DFT results

Task: estimate the LAK on r2SCAN geometries result for cubic BN (F-43m) with Ge on 3.12% of the N sites (2.7×10²¹ cm⁻³) (periodic array of neutral dopants, at the undoped r2SCAN lattice, site symmetry 3m, no spin-orbit coupling) (remark: not checked against measurements; another form is close in energy, and other methods may prefer it).
Answer: computed centroid of the majority-spin Ge p-derived in-gap level, measured from the valence band maximum 1.88 eV, computed bottom of the Ge p in-gap level in the majority-spin channel, referenced to the valence band maximum 1.38 eV, computed highest energy of the majority-spin Ge p-like gap state above the top of the valence band 2.20 eV, filling fraction of the majority-spin Ge p impurity level within the gap 100 % and Ge projection of the majority-spin Ge p-like in-gap band 33 %